We ran r2SCAN+rVV10 on Ba2CuZrN3 (space group P4/nmm) and found that its E_form is -1.1 eV per atom.
We ran r2SCAN+U on SrZnO2 (space group Cmcm) and found that its E_form is -2.4 eV per atom.
When scheelite-type thorium germanate is calculated with r²SCAN, the E_form is -3.0 eV per atom.
We ran r2SCAN+rVV10 on Hg2Zn3Te5 (space group No. 5) and found that its E_form is -0.4 eV per atom.
When Sn3Bi2 (space group R-3m) is calculated with r2SCAN+rVV10, the E_form is 0.0 eV per atom.
We ran r²SCAN on Be3SiB2 (space group No. 62) and found that its E_form is 0.0 eV per atom.
When CaMnAl2O6 (space group No. 15) is calculated with r2SCAN+U, the E_form is -2.9 eV per atom.
When Zr5B3 (space group No. 187) is calculated with r²SCAN, the E_form is -0.6 eV per atom.